Relaxed structures from a DFT study of B at the coincidence interface of Ru(0001) with TiN(001)

They can include metastable forms and reference structures, such as a clean host or a free molecule. Learned potentials proposed many of the starting structures, and made any amorphous part.

A periodic cell (BN44Ru95Ti44), relaxed in r2SCAN with the first 38 atoms held:
184
Lattice="-2.7043 9.368 0 -10.8172 0 0 -0.429 -0.5017 21.4518" pbc="T T T"
Ti -2.168 0.465 18.149
N -4.201 0.799 18.135
Ti -6.295 1.341 18.107
N -8.354 1.766 18.148
Ti -3.885 2.95 18.144
N -5.932 3.42 18.097
Ti -7.97 3.885 18.119
Ti -5.561 5.494 18.135
N -7.658 6.037 18.132
Ti -9.691 6.379 18.146
N -5.207 7.596 18.126
Ti -7.274 8.098 18.121
N -9.36 8.602 18.129
N -10.891 -0.011 18.208
Ti -10.409 2.086 18.245
N -1.807 2.53 18.185
N -10.05 4.297 18.181
Ti -12.274 4.745 18.24
N -3.506 5.061 18.154
N -11.797 6.827 18.204
Ti -3.165 7.312 18.187
Ti -11.395 8.887 18.195
Ru -6.598 -0.209 20.249
Ru -7.976 2.171 20.239
Ru -5.228 7.061 20.241
Ru -3.906 0.036 20.282
Ru -2.406 2.287 20.295
Ru -9.383 4.516 20.277
Ru -3.836 4.66 20.254
Ru -7.951 6.779 20.281
Ru -1.024 -0.087 20.388
Ru -5.298 2.245 20.419
Ru -6.622 4.506 20.42
Ru -10.725 6.883 20.445
Ru -9.309 -0.116 20.604
Ru -13.286 6.917 20.571
Ru -10.657 2.24 20.667
Ru -11.979 4.565 20.661
Ru -4.784 1.166 0.987
Ru -2.071 1.167 1.03
Ru -3.427 3.521 1.042
Ru -7.491 5.826 1.016
Ru -4.782 5.881 1.016
Ru -8.826 8.166 1.004
Ru -6.139 8.222 0.961
Ru -7.457 1.158 1.072
Ru -8.813 3.522 1.126
Ru -6.142 3.495 1.055
Ru -3.448 8.195 1.066
Ru -10.204 1.177 1.213
Ru -11.572 3.509 1.21
Ru -10.168 5.865 1.156
Ru -2.109 5.854 1.161
Ru -11.543 8.208 1.191
Ru -6.114 0.375 3.179
Ru -3.416 0.374 3.173
Ru -0.738 0.368 3.243
Ru -7.468 2.718 3.191
Ru -4.766 2.719 3.184
Ru -2.092 2.703 3.217
Ru -8.825 5.065 3.215
Ru -6.113 5.066 3.184
Ru -3.44 5.058 3.215
Ru -10.178 7.414 3.232
Ru -7.465 7.412 3.164
Ru -4.783 7.407 3.183
Ru -8.824 0.393 3.265
Ru -10.176 2.735 3.28
Ru -11.539 5.078 3.273
Ru -12.902 7.411 3.269
Ru -4.749 1.149 5.292
Ru -6.111 3.489 5.32
Ru -7.471 5.832 5.292
Ru -8.824 8.18 5.31
Ru -6.089 8.193 5.323
Ru -10.181 1.154 5.404
Ru -7.469 1.164 5.358
Ru -2.041 1.162 5.393
Ru -11.536 3.501 5.387
Ru -8.814 3.499 5.375
Ru -3.389 3.512 5.358
Ru -2.073 5.848 5.398
Ru -10.18 5.851 5.386
Ru -4.74 5.851 5.354
Ru -11.539 8.195 5.397
Ru -3.41 8.182 5.402
Ru -7.443 7.391 7.343
Ru -6.11 0.356 7.384
Ru -4.733 2.71 7.418
Ru -8.839 5.05 7.447
Ru -6.078 5.031 7.402
Ru -3.372 0.371 7.473
Ru -10.145 2.741 7.54
Ru -7.431 2.727 7.464
Ru -11.502 5.068 7.535
Ru -10.199 7.42 7.5
Ru -4.764 7.381 7.542
Ru -0.684 0.335 7.598
Ru -8.805 0.42 7.573
Ru -2.049 2.7 7.552
Ru -3.418 5.042 7.567
Ru -12.861 7.392 7.604
B -5.917 3.534 9.041
Ru -4.765 1.118 9.412
Ru -7.455 5.867 9.351
Ru -8.761 8.146 9.424
Ru -7.294 1.241 9.633
Ru -11.386 3.561 9.604
Ru -6.238 8.201 9.58
Ru -10.105 1.293 9.704
Ru -3.557 3.403 9.723
Ru -8.658 3.591 9.731
Ru -4.929 5.709 9.7
Ru -1.985 5.742 9.659
Ru -2.032 1.008 9.763
Ru -10.117 5.923 9.785
Ru -3.389 7.973 9.764
Ru -11.448 8.347 9.763
Ti -5.98 3.409 11.526
Ti -4.161 0.821 11.823
N -6.37 1.316 11.756
Ti -1.769 2.633 11.836
N -3.854 3.066 11.819
N -8.071 3.832 11.803
N -12.24 4.734 11.833
N -5.545 5.574 11.797
Ti -7.737 6.074 11.791
Ti -5.174 7.65 11.842
N -7.27 8.142 11.796
Ti -9.449 8.596 11.815
Ti -10.891 0.035 11.867
N -2.125 0.526 11.865
Ti -8.467 1.73 11.861
N -10.492 2.102 11.855
Ti -10.158 4.243 11.88
Ti -3.472 5.149 11.861
N -9.796 6.366 11.863
Ti -11.859 6.811 11.895
N -3.14 7.328 11.869
N -11.489 8.897 11.875
N -5.954 3.43 13.843
N -4.235 0.884 13.902
Ti -6.314 1.343 13.894
N -8.408 1.723 13.941
Ti -3.877 3.007 13.906
Ti -8.023 3.867 13.904
N -3.49 5.137 13.944
Ti -5.586 5.508 13.895
N -7.665 5.98 13.897
Ti -9.762 6.391 13.947
N -5.212 7.687 13.933
Ti -7.299 8.11 13.926
N -9.385 8.541 13.917
N -10.863 0.024 13.964
Ti -2.133 0.486 13.951
Ti -10.503 2.127 13.974
N -1.77 2.588 13.951
N -10.128 4.271 13.962
Ti -12.222 4.709 13.971
N -11.851 6.829 13.966
Ti -3.126 7.294 13.975
Ti -11.481 8.93 13.968
Ti -4.218 0.839 16.005
N -6.307 1.304 16.018
Ti -8.396 1.731 16.045
N -3.855 2.988 16.033
Ti -5.937 3.421 16.017
N -8.024 3.857 16.025
Ti -3.486 5.113 16.048
N -5.573 5.542 16.024
Ti -7.655 6.008 16.005
Ti -5.201 7.646 16.038
N -7.292 8.107 16.031
Ti -9.378 8.571 16.03
Ti -10.857 0.032 16.075
N -2.129 0.438 16.058
N -10.49 2.148 16.099
Ti -1.757 2.595 16.084
Ti -10.125 4.249 16.082
N -12.205 4.696 16.1
N -9.748 6.407 16.056
Ti -11.836 6.813 16.07
N -3.108 7.25 16.082
N -11.474 8.962 16.083

A periodic cell (BN44Ru96Ti44), relaxed in r2SCAN with the first 38 atoms held:
185
Lattice="-2.7043 9.368 0 -10.8172 0 0 -0.429 -0.5017 21.4518" pbc="T T T"
Ti -2.168 0.465 18.149
N -4.201 0.799 18.135
Ti -6.295 1.341 18.107
N -8.354 1.766 18.148
Ti -3.885 2.95 18.144
N -5.932 3.42 18.097
Ti -7.97 3.885 18.119
Ti -5.561 5.494 18.135
N -7.658 6.037 18.132
Ti -9.691 6.379 18.146
N -5.207 7.596 18.126
Ti -7.274 8.098 18.121
N -9.36 8.602 18.129
N -10.891 -0.011 18.208
Ti -10.409 2.086 18.245
N -1.807 2.53 18.185
N -10.05 4.297 18.181
Ti -12.274 4.745 18.24
N -3.506 5.061 18.154
N -11.797 6.827 18.204
Ti -3.165 7.312 18.187
Ti -11.395 8.887 18.195
Ru -6.598 -0.209 20.249
Ru -7.976 2.171 20.239
Ru -5.228 7.061 20.241
Ru -3.906 0.036 20.282
Ru -2.406 2.287 20.295
Ru -9.383 4.516 20.277
Ru -3.836 4.66 20.254
Ru -7.951 6.779 20.281
Ru -1.024 -0.087 20.388
Ru -5.298 2.245 20.419
Ru -6.622 4.506 20.42
Ru -10.725 6.883 20.445
Ru -9.309 -0.116 20.604
Ru -13.286 6.917 20.571
Ru -10.657 2.24 20.667
Ru -11.979 4.565 20.661
Ru -6.144 8.246 0.946
Ru -4.786 1.19 0.98
Ru -2.073 1.193 1.011
Ru -6.15 3.514 1.034
Ru -3.432 3.546 1.021
Ru -7.491 5.848 1.005
Ru -4.786 5.906 0.995
Ru -8.828 8.191 0.993
Ru -3.451 8.221 1.048
Ru -7.461 1.187 1.056
Ru -8.817 3.548 1.112
Ru -10.17 5.89 1.138
Ru -2.109 5.875 1.14
Ru -10.204 1.201 1.197
Ru -11.576 3.53 1.197
Ru -11.544 8.231 1.178
Ru -6.118 0.422 3.149
Ru -3.424 0.429 3.15
Ru -7.471 7.458 3.141
Ru -8.828 0.439 3.236
Ru -0.744 0.419 3.206
Ru -7.479 2.765 3.177
Ru -4.774 2.775 3.162
Ru -2.102 2.752 3.195
Ru -11.54 5.121 3.247
Ru -8.827 5.112 3.189
Ru -6.12 5.117 3.161
Ru -3.448 5.1 3.171
Ru -12.905 7.457 3.237
Ru -10.18 7.458 3.206
Ru -4.788 7.455 3.15
Ru -10.18 2.782 3.256
Ru -4.762 1.23 5.249
Ru -7.491 1.231 5.32
Ru -2.037 1.233 5.348
Ru -6.129 3.571 5.282
Ru -3.393 3.577 5.336
Ru -10.181 5.908 5.35
Ru -7.481 5.903 5.273
Ru -4.751 5.911 5.298
Ru -2.071 5.912 5.346
Ru -8.836 8.254 5.278
Ru -6.096 8.264 5.275
Ru -3.402 8.263 5.344
Ru -10.187 1.227 5.372
Ru -11.542 3.567 5.361
Ru -8.836 3.577 5.358
Ru -11.542 8.264 5.368
Ru -6.115 0.484 7.321
Ru -7.453 7.5 7.305
Ru -3.407 0.51 7.387
Ru -7.492 2.792 7.415
Ru -4.748 2.813 7.369
Ru -6.098 5.164 7.356
Ru -4.72 7.441 7.398
Ru -10.22 7.464 7.433
Ru -8.83 0.486 7.548
Ru -10.174 2.826 7.546
Ru -2.053 2.776 7.517
Ru -8.846 5.145 7.457
Ru -3.417 5.123 7.482
Ru -11.518 5.161 7.511
Ru -12.864 7.49 7.529
Ru -0.693 0.434 7.55
Ru -6.112 3.614 9.343
Ru -8.838 8.33 9.324
Ru -4.784 1.259 9.397
Ru -7.441 6.014 9.378
Ru -6.037 8.3 9.353
Ru -7.343 1.284 9.573
Ru -11.501 3.657 9.579
Ru -2.016 5.933 9.553
Ru -2.042 1.137 9.706
Ru -10.158 1.379 9.719
Ru -3.443 3.495 9.721
Ru -8.716 3.652 9.706
Ru -4.847 5.864 9.68
Ru -3.392 8.146 9.651
Ru -10.137 5.976 9.767
Ru -11.496 8.377 9.76
B -7.436 7.77 10.694
Ti -4.142 0.823 11.784
N -6.354 1.221 11.815
N -3.817 2.998 11.847
Ti -5.868 3.27 11.763
N -8.092 3.748 11.845
N -5.525 5.542 11.819
Ti -5.153 7.628 11.809
Ti -9.486 8.56 11.819
Ti -10.883 -0.008 11.873
N -2.126 0.469 11.861
Ti -8.455 1.699 11.873
N -10.484 2.039 11.874
Ti -1.763 2.586 11.874
Ti -10.192 4.182 11.894
N -12.204 4.651 11.919
Ti -3.444 5.125 11.854
Ti -7.745 5.733 11.881
N -9.788 6.287 11.881
Ti -11.859 6.737 11.891
N -3.133 7.275 11.866
N -11.491 8.841 11.881
N -7.343 8.011 12.072
N -4.226 0.843 13.925
Ti -6.307 1.258 13.946
N -5.941 3.383 13.9
Ti -5.561 5.5 13.915
N -7.665 5.91 13.948
N -5.202 7.648 13.946
N -9.404 8.493 13.949
N -10.866 -0.017 13.969
Ti -2.141 0.428 13.965
N -8.406 1.666 13.955
Ti -10.501 2.083 13.997
N -1.76 2.539 13.974
Ti -3.843 2.968 13.956
Ti -8.033 3.782 13.974
N -10.129 4.22 13.984
Ti -12.217 4.67 14.004
N -3.481 5.101 13.955
Ti -9.765 6.352 13.963
N -11.85 6.79 13.974
Ti -3.122 7.256 13.981
Ti -7.298 8.055 13.993
Ti -11.488 8.896 13.985
Ti -4.212 0.831 16.038
N -6.303 1.278 16.042
Ti -5.927 3.395 16.014
N -5.568 5.525 16.039
Ti -7.655 5.963 16.027
Ti -10.855 0.009 16.083
N -2.126 0.416 16.067
Ti -8.397 1.715 16.056
N -10.489 2.125 16.113
Ti -1.753 2.57 16.094
N -3.847 2.967 16.054
N -8.026 3.834 16.053
Ti -10.129 4.234 16.101
N -12.201 4.676 16.119
Ti -3.485 5.098 16.064
N -9.751 6.386 16.069
Ti -11.84 6.792 16.085
N -3.106 7.231 16.091
Ti -5.191 7.633 16.058
N -7.292 8.085 16.066
Ti -9.385 8.546 16.053
N -11.475 8.94 16.091

A periodic cell (BN44Ru95Ti44), relaxed in r2SCAN with the first 38 atoms held:
184
Lattice="-2.7043 9.368 0 -10.8172 0 0 -0.429 -0.5017 21.4518" pbc="T T T"
Ti -2.168 0.465 18.149
N -4.201 0.799 18.135
Ti -6.295 1.341 18.107
N -8.354 1.766 18.148
Ti -3.885 2.95 18.144
N -5.932 3.42 18.097
Ti -7.97 3.885 18.119
Ti -5.561 5.494 18.135
N -7.658 6.037 18.132
Ti -9.691 6.379 18.146
N -5.207 7.596 18.126
Ti -7.274 8.098 18.121
N -9.36 8.602 18.129
N -10.891 -0.011 18.208
Ti -10.409 2.086 18.245
N -1.807 2.53 18.185
N -10.05 4.297 18.181
Ti -12.274 4.745 18.24
N -3.506 5.061 18.154
N -11.797 6.827 18.204
Ti -3.165 7.312 18.187
Ti -11.395 8.887 18.195
Ru -6.598 -0.209 20.249
Ru -7.976 2.171 20.239
Ru -5.228 7.061 20.241
Ru -3.906 0.036 20.282
Ru -2.406 2.287 20.295
Ru -9.383 4.516 20.277
Ru -3.836 4.66 20.254
Ru -7.951 6.779 20.281
Ru -1.024 -0.087 20.388
Ru -5.298 2.245 20.419
Ru -6.622 4.506 20.42
Ru -10.725 6.883 20.445
Ru -9.309 -0.116 20.604
Ru -13.286 6.917 20.571
Ru -10.657 2.24 20.667
Ru -11.979 4.565 20.661
Ru -4.794 1.172 0.991
Ru -2.083 1.173 1.031
Ru -6.157 3.496 1.041
Ru -3.441 3.527 1.045
Ru -7.497 5.831 1.028
Ru -4.796 5.889 1.018
Ru -8.836 8.172 1.002
Ru -6.149 8.228 0.96
Ru -7.469 1.167 1.071
Ru -8.825 3.528 1.127
Ru -3.462 8.201 1.065
Ru -10.217 1.183 1.209
Ru -11.587 3.513 1.207
Ru -10.181 5.876 1.153
Ru -2.118 5.862 1.158
Ru -11.555 8.213 1.194
Ru -6.134 0.388 3.171
Ru -3.439 0.389 3.179
Ru -0.762 0.384 3.242
Ru -7.495 2.728 3.199
Ru -4.785 2.731 3.184
Ru -2.117 2.716 3.224
Ru -8.842 5.084 3.204
Ru -6.135 5.083 3.186
Ru -3.462 5.072 3.196
Ru -10.199 7.426 3.237
Ru -7.486 7.422 3.164
Ru -4.806 7.423 3.199
Ru -8.85 0.405 3.263
Ru -10.202 2.747 3.272
Ru -11.561 5.092 3.27
Ru -12.928 7.426 3.27
Ru -7.508 1.174 5.343
Ru -4.774 1.173 5.301
Ru -6.144 3.507 5.291
Ru -7.499 5.856 5.317
Ru -4.779 5.877 5.344
Ru -8.85 8.194 5.307
Ru -6.127 8.206 5.335
Ru -10.221 1.179 5.399
Ru -2.077 1.174 5.399
Ru -11.568 3.518 5.384
Ru -8.857 3.531 5.367
Ru -3.417 3.538 5.375
Ru -10.208 5.873 5.377
Ru -2.102 5.872 5.392
Ru -11.575 8.214 5.402
Ru -3.455 8.209 5.402
Ru -6.14 0.385 7.364
Ru -7.526 2.724 7.407
Ru -4.755 2.742 7.39
Ru -6.139 5.087 7.401
Ru -7.489 7.395 7.395
Ru -3.434 0.391 7.507
Ru -11.536 5.106 7.52
Ru -8.835 5.1 7.471
Ru -3.46 5.089 7.529
Ru -10.237 7.442 7.491
Ru -8.876 0.435 7.56
Ru -0.729 0.371 7.616
Ru -2.082 2.712 7.551
Ru -10.19 2.782 7.551
Ru -12.915 7.417 7.588
Ru -4.825 7.409 7.578
B -7.408 5.826 9.051
Ru -6.128 3.467 9.341
Ru -4.859 1.229 9.433
Ru -8.833 8.235 9.408
Ru -7.399 1.179 9.563
Ru -11.494 3.612 9.594
Ru -12.755 5.864 9.633
Ru -6.316 8.181 9.63
Ru -3.467 3.446 9.75
Ru -8.682 3.671 9.707
Ru -10.12 5.97 9.725
Ru -2.104 1.014 9.767
Ru -10.134 1.395 9.759
Ru -5.195 5.809 9.758
Ru -3.468 7.959 9.764
Ru -11.556 8.332 9.777
Ti -7.663 5.959 11.542
Ti -4.15 0.811 11.811
N -6.321 1.281 11.799
N -3.8 3.047 11.842
Ti -5.844 3.373 11.801
N -8.051 3.837 11.791
Ti -3.451 5.169 11.823
N -5.543 5.572 11.831
N -9.745 6.339 11.821
N -7.234 8.107 11.764
Ti -9.429 8.587 11.817
Ti -10.864 0.008 11.851
N -2.107 0.513 11.875
Ti -8.421 1.739 11.855
N -10.457 2.079 11.861
Ti -1.75 2.617 11.862
Ti -10.139 4.24 11.868
N -12.19 4.706 11.854
Ti -11.816 6.778 11.898
N -3.117 7.302 11.853
Ti -5.162 7.656 11.871
N -11.471 8.881 11.871
N -4.21 0.862 13.909
Ti -6.298 1.296 13.924
N -8.385 1.712 13.939
Ti -3.824 3.006 13.936
N -5.933 3.417 13.893
Ti -8.013 3.883 13.902
N -3.468 5.131 13.939
Ti -5.575 5.532 13.912
N -7.649 5.97 13.851
Ti -9.712 6.381 13.925
N -5.193 7.679 13.94
Ti -7.29 8.063 13.899
N -9.363 8.517 13.91
N -10.844 0.009 13.959
Ti -2.117 0.47 13.957
Ti -10.478 2.109 13.969
N -1.741 2.574 13.962
N -10.105 4.262 13.953
Ti -12.197 4.7 13.973
N -11.824 6.814 13.964
Ti -3.104 7.275 13.971
Ti -11.467 8.918 13.958
Ti -4.208 0.829 16.017
N -6.297 1.293 16.03
Ti -8.387 1.729 16.047
N -3.841 2.982 16.044
Ti -5.928 3.416 15.996
N -8.018 3.856 16.026
N -5.566 5.541 16.028
Ti -7.651 6 16.025
N -9.735 6.4 16.047
Ti -5.193 7.645 16.035
N -7.283 8.097 16.021
Ti -9.367 8.558 16.023
Ti -10.842 0.021 16.076
N -2.117 0.432 16.058
N -10.478 2.142 16.097
Ti -1.745 2.589 16.087
Ti -10.111 4.251 16.079
N -12.191 4.692 16.102
Ti -3.473 5.114 16.057
Ti -11.824 6.804 16.067
N -3.098 7.245 16.082
N -11.464 8.955 16.079

A periodic cell (BN44Ru96Ti44), relaxed in r2SCAN with the first 38 atoms held:
185
Lattice="-2.7043 9.368 0 -10.8172 0 0 -0.429 -0.5017 21.4518" pbc="T T T"
Ti -2.168 0.465 18.149
N -4.201 0.799 18.135
Ti -6.295 1.341 18.107
N -8.354 1.766 18.148
Ti -3.885 2.95 18.144
N -5.932 3.42 18.097
Ti -7.97 3.885 18.119
Ti -5.561 5.494 18.135
N -7.658 6.037 18.132
Ti -9.691 6.379 18.146
N -5.207 7.596 18.126
Ti -7.274 8.098 18.121
N -9.36 8.602 18.129
N -10.891 -0.011 18.208
Ti -10.409 2.086 18.245
N -1.807 2.53 18.185
N -10.05 4.297 18.181
Ti -12.274 4.745 18.24
N -3.506 5.061 18.154
N -11.797 6.827 18.204
Ti -3.165 7.312 18.187
Ti -11.395 8.887 18.195
Ru -6.598 -0.209 20.249
Ru -7.976 2.171 20.239
Ru -5.228 7.061 20.241
Ru -3.906 0.036 20.282
Ru -2.406 2.287 20.295
Ru -9.383 4.516 20.277
Ru -3.836 4.66 20.254
Ru -7.951 6.779 20.281
Ru -1.024 -0.087 20.388
Ru -5.298 2.245 20.419
Ru -6.622 4.506 20.42
Ru -10.725 6.883 20.445
Ru -9.309 -0.116 20.604
Ru -13.286 6.917 20.571
Ru -10.657 2.24 20.667
Ru -11.979 4.565 20.661
Ru -6.164 8.222 0.947
Ru -4.805 1.166 0.977
Ru -2.094 1.168 1.013
Ru -6.168 3.494 1.029
Ru -3.454 3.522 1.031
Ru -7.511 5.827 1.004
Ru -4.808 5.884 1.002
Ru -8.843 8.168 0.993
Ru -3.474 8.198 1.046
Ru -7.471 1.162 1.055
Ru -8.831 3.525 1.112
Ru -10.187 5.869 1.139
Ru -2.135 5.853 1.138
Ru -10.23 1.175 1.188
Ru -11.605 3.508 1.187
Ru -11.565 8.209 1.177
Ru -8.864 0.399 3.231
Ru -6.149 0.374 3.153
Ru -3.465 0.382 3.154
Ru -0.785 0.378 3.209
Ru -10.222 2.737 3.241
Ru -7.506 2.72 3.169
Ru -4.811 2.72 3.165
Ru -2.138 2.707 3.192
Ru -11.584 5.079 3.237
Ru -8.859 5.074 3.184
Ru -6.157 5.075 3.167
Ru -3.489 5.065 3.175
Ru -12.951 7.421 3.231
Ru -10.212 7.419 3.201
Ru -7.503 7.414 3.157
Ru -4.831 7.418 3.153
Ru -7.524 1.161 5.308
Ru -4.808 1.161 5.283
Ru -11.603 3.498 5.338
Ru -8.874 3.516 5.313
Ru -6.163 3.5 5.274
Ru -3.463 3.512 5.316
Ru -7.531 5.84 5.283
Ru -10.239 5.855 5.33
Ru -4.814 5.875 5.322
Ru -2.138 5.858 5.339
Ru -11.583 8.199 5.338
Ru -8.882 8.176 5.29
Ru -6.156 8.206 5.309
Ru -10.25 1.154 5.35
Ru -2.118 1.155 5.358
Ru -3.485 8.199 5.352
Ru -7.519 7.397 7.346
Ru -6.183 0.363 7.351
Ru -10.181 2.723 7.423
Ru -7.543 2.717 7.367
Ru -4.797 2.723 7.408
Ru -8.946 5.045 7.408
Ru -3.522 5.044 7.45
Ru -11.585 5.084 7.449
Ru -6.154 5.072 7.353
Ru -8.899 0.405 7.503
Ru -3.475 0.377 7.495
Ru -2.165 2.683 7.473
Ru -10.286 7.391 7.459
Ru -4.844 7.417 7.513
Ru -12.938 7.475 7.456
Ru -0.784 0.364 7.562
Ru -6.199 3.518 9.345
Ru -7.56 5.823 9.329
Ru -4.907 1.158 9.45
Ru -11.579 3.407 9.421
Ru -2.214 5.882 9.43
Ru -8.895 8.163 9.376
Ru -7.476 1.193 9.485
Ru -6.357 8.163 9.638
Ru -10.215 1.268 9.651
Ru -8.771 3.536 9.687
Ru -4.941 5.814 9.728
Ru -3.422 8.1 9.672
Ru -11.555 8.293 9.73
Ru -2.119 1.029 9.762
Ru -3.51 3.434 9.795
Ru -10.255 5.871 9.838
B -12.01 4.811 10.777
Ti -4.128 0.817 11.829
N -6.282 1.3 11.82
Ti -1.708 2.586 11.838
Ti -5.839 3.377 11.774
N -8.049 3.803 11.809
Ti -3.441 5.202 11.838
N -5.491 5.594 11.833
Ti -7.657 6.092 11.751
N -7.211 8.139 11.805
Ti -9.408 8.622 11.792
Ti -10.827 0.025 11.893
N -2.088 0.526 11.884
Ti -8.409 1.711 11.852
N -10.446 2.081 11.906
N -3.778 3.066 11.871
Ti -10.065 4.169 11.897
N -9.742 6.362 11.874
Ti -11.853 6.862 11.903
N -3.094 7.328 11.909
Ti -5.11 7.68 11.854
N -11.455 8.899 11.873
N -12.171 4.706 12.174
N -4.192 0.877 13.923
Ti -6.279 1.311 13.935
N -8.367 1.714 13.948
Ti -3.807 3.014 13.943
N -5.914 3.429 13.896
Ti -7.986 3.875 13.924
Ti -5.549 5.536 13.925
N -7.633 5.977 13.9
Ti -9.722 6.393 13.936
N -5.176 7.693 13.947
Ti -7.271 8.096 13.935
N -9.351 8.532 13.921
N -10.828 0.02 13.981
Ti -2.107 0.478 13.98
Ti -10.464 2.111 14.012
N -1.726 2.567 13.992
N -10.072 4.259 13.993
N -3.461 5.147 13.981
N -11.815 6.846 13.994
Ti -3.093 7.293 14.014
Ti -11.436 8.925 13.995
Ti -12.179 4.72 14.098
Ti -4.201 0.831 16.024
N -6.286 1.297 16.038
Ti -5.921 3.416 16.012
N -8.005 3.855 16.036
N -5.558 5.546 16.038
Ti -7.636 6.011 16.023
Ti -5.186 7.653 16.049
N -7.276 8.106 16.037
Ti -9.356 8.568 16.039
Ti -10.836 0.029 16.084
N -2.111 0.437 16.071
Ti -8.377 1.724 16.056
N -10.468 2.144 16.123
Ti -1.735 2.586 16.115
N -3.833 2.987 16.052
Ti -10.09 4.242 16.107
Ti -3.482 5.124 16.086
N -9.729 6.406 16.061
Ti -11.815 6.823 16.097
N -3.091 7.25 16.106
N -11.454 8.963 16.096
N -12.181 4.692 16.157
